Compound  Symmetry  Case  Functional  Ionization energy [eV]
Mg2Sn2AsP3  C2  (001) surface, ending in half a plane of As over Mg, from the bulk band edges  HSE06  5.0
Cu2InAlSe3S  P1  (100) surface, ending in Se over In, Se and Al, from the bulk band edges  r²SCAN  5.3
BaNbVO6 (10-10) surface  P3  top layer half a plane of BaO2, then Nb, from the bulk band edges  HSE06  7.5
MgVO3 (111) surface  Cmcm  top layer O, then O and MgV, from the bulk band edges  r2SCAN+U  5.1